First-principles data

With r²SCAN+rVV10, we obtain for one lead atom on free-standing graphene with a double vacancy whose 4 edge atoms are replaced by nitrogen (at the first-order saddle point of the penetration path) an out-of-plane distance from the centre plane of the sheet of 0.00 Å, an atoms-in-molecules (AIM) charge on Pb of 1.45 e, a μ_Pb (Hirshfeld) of 0.00 Bohr magnetons, a total spin moment of the cell of 0 Bohr magnetons, a r$_{min}$(Pb–N) of 2.19 Å and an E$_{def}$ of the sheet of 2.58 eV.
Calculations on the reaction CHNH* → CNH* + H* on Si-terminated PtSi(011) (axes b < a < c) with harmonic transition-state theory on r²SCAN+rVV10//rev-vdW-DF2 (remark: the same calculation in rev-vdW-DF2 missed its lab check on barriers) yield a log10 of the forward rate coefficient in s⁻¹ at 200 °C of -1.0, a log10 of the forward rate coefficient in s⁻¹ at 300 °C of 1.7, a log10 of the forward rate coefficient in s⁻¹ at 400 °C of 3.7 and a lg(k$_{rev}$/s⁻¹) at 300 °C, site-normalised, unit coverages of 4.1.
Calculations on missing oxygen atom in an amorphous InGaZnO$_{4}$ network quenched at 270 K/ps (realization no. 3 of the 168-atom cell) with HISS + transition-state theory with r²SCAN prefactors (remark: a learned potential made the glass; not checked against measurements; corrected for the glass's own relaxation) yield a log₁₀(D / cm² s⁻¹) in charge state +2 at 100 °C of -19.9, a log₁₀(D / cm² s⁻¹) in charge state +2 at 200 °C of -15.8, a log₁₀(D / cm² s⁻¹) in charge state +2 at 300 °C of -13.2 and a log₁₀(D / cm² s⁻¹) in charge state +2 at 400 °C of -11.4.
With r²SCAN+rVV10, we obtain for the etch step (*Ge)2(*GeH)Si(OH) + HCl(g) → (*Ge)2(*GeH)SiCl + H2O(g) (HCl replacing OH) on dimer-reconstructed (100) face of Si$_{0.5}$Ge$_{0.5}$ with OH bound to each dimer's silicon atom and H to its germanium partner, alternating sides along the row (Si site with initial bond lengths Si-O 1.66 Å and Si-Ge 2.39, 2.39, 2.46 Å, breaking the 1.66 Å bond, 1.22 nm² cell) (remark: its k-points omit Γ, so the gap may be too wide; one random arrangement of the alloy) a theoretical energy gap E$_{g}$ of the thin slab with its surface states prior to the reaction of 1.49 eV, a theoretical thin-slab band gap including surface states at the transition state of 1.50 eV and a theoretical thin-slab band gap including surface states after the reaction step and removal of any gaseous product of 1.51 eV.
With transition-state theory with Eckart tunneling on ωB97M-V//ωB97X-D3(BJ), we obtain for the homogeneous gas-phase silylation step NbCl$_{5}$ + SiHCl$_{3}$ → Nb(SiCl$_{3}$)Cl$_{4}$ + HCl (remark: not checked against measurements) a log₁₀ of the rate coefficient in cm³ molecule⁻¹ s⁻¹ at 100 °C in the high-pressure limit of -34.3, a log₁₀ of the rate coefficient in cm³ molecule⁻¹ s⁻¹ at 200 °C in the high-pressure limit of -30.2, a log₁₀ of the rate coefficient in cm³ molecule⁻¹ s⁻¹ at 300 °C in the high-pressure limit of -27.5 and a log₁₀ of the rate coefficient in cm³ molecule⁻¹ s⁻¹ at 400 °C in the high-pressure limit of -25.6.
Calculations on the band of the rock of CH3 bonded to Ru and Si (mixed with the rock of CH3 bonded to Si; the 3rd highest in wavenumber of 3 such; 3 modes per cell) at the reacting site before the step Cl* + SiMe3* → SiMe3Cl (earlier: SiMe3Cl dissociates at its bond to Cl) on clean (0001) surface of ruthenium (A$_{cell}$ = 1.0 nm²) with rev-vdW-DF2 (remark: not checked against measurements) yield a surface-normal component of the infrared intensity per cell of 2.3 km/mol.
Calculations on the reaction O-H* + SiMe3(NEt2) → O-SiMe2(NEt2)* + CH4 (first ligand exchange) on α-cristobalite SiO$_{2}$(101) with 4.9 single Si-OH groups per nm² (lateral cell area of 1.63 nm²) with RPBE//r²SCAN+rVV10 (remark: r2SCAN+rVV10 missed its lab check on barriers) yield an activation energy from the adsorbed state of 2.11 eV, a transition-state energy relative to the separated reactants of 2.32 eV, a reverse barrier height with respect to the products in their adsorbed state of 3.03 eV and a ΔE‡_overall, largest rise from any state to a subsequent one, desorption step included of 2.32 eV.
With ωB97M-V/SMD//B3LYP-D4, we obtain for the SiH$_{2}$(OH)-Ge(SiH$_{3}$)$_{3}$ + H$_{2}$O$_{2}$ reaction in water (Si–Ge bond oxidation, cluster model of SiGe) (stepwise oxidation mechanism, 3 additional explicit waters, etchant concentration 1 mol/L) (remark: this method missed its lab check) a ΔE$_{elec}$ of the product complex vs. separated reactants of -479.6 kJ mol⁻¹.
With r²SCAN, we obtain for an O atom (bonded to 3 In; 3.81 Å from the defect) at an O vacancy (charge 0; the missing O was bonded to 3 In; nearest metals In at 1.8 Å, In at 1.8 Å, In at 2.1 Å, Ga at 3.6 Å and Zn at 3.7 Å) in amorphous mixed oxide of indium, gallium and zinc in the atomic proportions 3:1:2 (remark: such values missed their lab check; a learned potential made the glass) a ¹⁷O quadrupolar coupling constant C_Q of 3.96 MHz and an EFG tensor asymmetry of 0.62.
With ωB97M-V//ωB97X-D3(BJ), we obtain for the reaction SeOF$_{3}$(g) + e⁻ → SeF$_{3}$(g) + O⁻(g) (remark: not checked against measurements) a thermochemical threshold at 0 K of 1.11 eV.
With r²SCAN, we obtain for an In atom (neighbours O at 2.12, 2.12, 2.17 and 2.20 Å; nearest metal Zn at 3.08 Å; 1.89 Å from the defect) with the most spin in its sphere at an O vacancy (charge +1; the missing O was bonded to 1 In, 1 Ga and 1 Zn; nearest metals Ga at 1.7 Å, In at 1.9 Å, Zn at 2.0 Å, Ga at 3.2 Å and Zn at 3.5 Å) in amorphous mixed oxide of indium, gallium and zinc in the atomic proportions 2:1:1 (remark: not checked against measurements; a learned potential made the glass; this method's Ga and In couplings were 30 to 70% too small in two measured radicals; the isotropic part lacks core polarization; this form is never the stable one in HSE06) an isotropic part of the ¹¹⁵In hyperfine tensor of 2075 MHz, a ¹¹⁵In HFCC (smallest-magnitude principal component) of 2005 MHz, a ¹¹⁵In A-tensor principal value (middle by absolute value) of 2011 MHz and a strongest principal hyperfine coupling to the indium-115 nucleus of 2208 MHz.
Calculations on cyclo[CH2CH2CH2CH2CH2CH2] adsorbed on Al-terminated γ-TiAl(110) with rev-vdW-DF2 (remark: this method missed its lab check) yield a binding energy to the surface (negative if bound) of -0.39 eV and a formation energy w.r.t. CH$_{4}$(g) + H$_{2}$(g) of 3.42 eV.
Calculations on a Si atom (bonded to H and 3 C) of intact adsorbed SiHMe3 on clean (010)-oriented NiSi surface (Pnma convention, b shorter than a and c) (surface concentration Γ = 0.89 nm⁻²) with r²SCAN ΔSCF on r²SCAN+rVV10 geometries (remark: its lab check passed, but had no case like this; the thin slab distorts; the surface is metastable, as it has a lower form) yield a Si 2p3/2 binding energy (referenced to the Fermi level, calibrated to one measured line) of 100.44 eV, a Si 2p3/2 binding energy shift relative to the substrate peak of 0.87 eV, an initial-state term of ΔE$_{B}$(Si 2p3/2) relative to the substrate line of -0.54 eV and a screening component of the substrate-referenced silicon 2p3/2 binding-energy shift of 1.41 eV.
Calculations on the reaction [C5H7O2]* + HfCp2Cl2 → Cl* + [C5H7O2]Hf(C5H5)2Cl* (HfCp2Cl2 = dichlorobis(cyclopentadienyl)hafnium) at a full inhibitor layer of acetylacetone (enol) (bound by Hacac → C5H7O2* + ½ H2; 2.7 per nm²) on bare tungsten(110) (1.48 nm² supercell, gas pressure 10 Pa) with transition-state theory on optB88-vdW//r²SCAN+rVV10 (remark: not checked against measurements; an unconfirmed saddle; with estimated vibrations) yield a log10[k(250 °C)/s⁻¹] for the adsorbed precursor state reacting of -7.5.
Calculations on an O atom (bonded to 2 In, 1 Ga and 1 Zn; 2.95 Å from the defect) at an O vacancy (charge 0; the missing O was bonded to 1 In and 3 Zn; nearest metals Zn at 1.5 Å, Zn at 1.7 Å, Zn at 1.8 Å, In at 2.3 Å and Zn at 3.3 Å) in amorphous mixed oxide of indium, gallium and zinc in the atomic proportions 1:1:4 with LAK on r²SCAN geometries (remark: such values missed their lab check; a learned potential made the glass) yield a ¹⁷O quadrupolar coupling constant C_Q of 1.93 MHz.
With ωB97M-V//ωB97X-D3(BJ), we obtain for gaseous SnBr⁻ (anion of: tin monobromide) a ground-state 2S + 1 value of 3.
Calculations on an O atom (bonded to 2 In and 1 Zn; 3.19 Å from the defect) at an O vacancy holding one H (charge -1; as H on metal; the missing O was bonded to 1 In, 1 Ga and 2 Zn; nearest metals Ga at 1.7 Å, Zn at 2.1 Å, In at 2.5 Å, Zn at 2.9 Å and Zn at 3.5 Å) in amorphous In-Ga-Zn oxide (In:Ga:Zn = 4:2:3) with r²SCAN (remark: such values missed their lab check; a learned potential made the glass; it may ionize in a larger cell; metals trap two of the electrons, and in HSE06 such forms are almost never as stable as charge +1) yield a ¹⁷O quadrupolar coupling constant C_Q of 4.42 MHz and an EFG tensor asymmetry of 0.76.
Calculations on the gas-phase dissociation PH(iPr)⁻ → PH + iPr⁻ with ωB97M-V//ωB97X-D3(BJ) (remark: not checked against measurements) yield a dissociation energy (T = 0 K) of 4.03 eV.
With r²SCAN ΔSCF, we obtain for a Hf atom (bonded to 7 O at 2.08 to 2.27 Å; 3.1 Å into the monoclinic HfO2(010) from the electrode's outer plane) in a stack of monoclinic HfO$_{2}$(010) film with Mo(110) top and bottom electrodes and 5.6 × 10¹⁴ cm⁻² of extra oxygen (remark: atoms' shifts narrowly missed their lab check; one small model of the interface; a final state screened by an electron from the metal, up to 1 eV under the poorly screened one; the shift's zero is unsure by a few tenths of an eV; the frozen core made Hf's shifts 21% too large in test molecules) a Hf 4f core-level shift with respect to the mean binding energy 3–5.5 Å from the metal in m-HfO$_{2}$(010) of 0.03 eV.
Calculations on a Pca2_1 HfO$_{2}$ (100) slab in vacuum (8 cation layers) (polar axis along c, 2 H$_{2}$O adsorbed on each surface per 25 Å² cell) with r²SCAN on r²SCAN+rVV10 geometries (remark: not checked against measurements) yield an excess energy over the bulk monoclinic (P21/c) polymorph and free H$_{2}$O molecules at 0 K of 41.7 meV per cation and an E$_{rel}$ of the parent crystal (reference: bulk monoclinic P21/c) of 61.7 meV per cation.
With rev-vdW-DF2//r²SCAN+rVV10, we obtain for AlCl3 adsorbed on bare Cu2O(111) (coverage 0.81 per nm², intact) (remark: not checked against measurements; distant slab atoms move, so it may depend on the cell's size; counts from the monomer, though the vapour can be largely dimers; the surface is metastable, as it has a lower form) a ΔE$_{ads}$ (negative means binding) of -3.10 eV.
Calculations on the band of the Ge-H stretch of GeH bonded to two Ge and two Si (one mode per cell) at the reacting site after the step GeH3* → GeH* + H2(g) (at two bonded surface atoms (Ge-GeH3 and Ge-H)) on otherwise H-covered Si(110) (1.3 nm² cell) with rev-vdW-DF2 (remark: the product may have lower forms) yield a vibrational frequency in the harmonic approximation of 1949 cm-1.
Calculations on one CO molecule in amorphous SiOCN with 11% H (modelled as Si40O40N18C10H14) (at one cell's bottleneck, in a ring of 7 Si, 2 N and 5 O atoms, centred 1.76 Å from the nearest atom of the undisturbed glass, closest contact C to O 2.35 Å) with r²SCAN+rVV10 (remark: the glass is a bond-switching model; for the intact gas, which may also react with the glass) yield a jump length across the barrier of 8.5 Å, a maximum net displacement of a glass atom in the jump over the barrier of 0.1 Å, an E$_{m}$ of that single hop from its higher-energy site (coarser settings) of 2.22 eV and an E$_{TS}$ − E(deeper site) for that single hop at coarser settings of 2.22 eV.
Calculations on 3L-MoS$_{2}$ with AbA/CaC/AbA stacking order (atomic planes listed from the bottom, A/B/C for anions and a/b/c for cations) with r²SCAN+rVV10 (remark: not checked against measurements) yield a per-interface interlayer cohesive energy of 21.89 meV Å⁻².